* ordered WS1.5Se0.5 in Cm: PBE+D3(BJ) formation enthalpy -0.8 eV/atom
* Ti2NbMoSi8 in C222: DFT-PBEsol density of states N(E) averaged over approximately EF ± 0.4 eV 0.348 states/eV per atom
* CdSn2O3 in C2/m, N substituting for O (next to 1 Cd and 3 Sn), 1 in 18: PBEsol+D3(BJ) (remark: doubtful: it includes the strain energy of another functional's geometry) ΔE_sub 3.6 eV
* TaTe4 in P4/mcc: DFT (LDA) largest normal-mode wavenumber at the simulation cell's Brillouin-zone center 186.1 cm-1
* TaS2, Cl on the S site in a sheet, substituted fraction x = 1/24: DFT-PBEsol workfunction 5.2 eV
* NiFe, (110) film, about 9 Å thick ({100} on the underlying cubic axes): DFT-PBE (remark: doubtful) spin polarization around the Fermi energy -69.91 %
* ordered AlSb0.5As0.25P0.25 in P-42m: PET-OMat-S (machine-learned potential) average volume per atom 26 Å^3/atom
* fcc Fe in Fm-3m, (001) surface, 14.0 Å film: revPBE (remark: not the ground state) workfunction 4.5 eV; vs experiment: Fe (γ, Fm-3m): work function 4.31 eV (thermionic)